First-principles data

Crystal	Case	Theory	Remark	Ground-state Bader charge of C [e]	Bader atomic charge q(C) in the core-hole final state, hole charge counted [e]	Bader electron gain ΔN of the adsorbate in response to core ionization (overestimates the transferred charge)	Spread of the C 1s initial-state shifts across like atoms (highest minus lowest) [eV]
bare Pd(111)	C atom (in C2H5; bonded to 2 H and C, and to Pd of the surface; one of 2 alike) of reacted GaEt3 (split into C2H5Ga (on Pd) and 2 × C2H5 (on Pd)), coverage 0.95 per nm²	r2SCAN on r2SCAN+rVV10 geometries	other products may be lower	-0.07	-1.05	0.85	0.06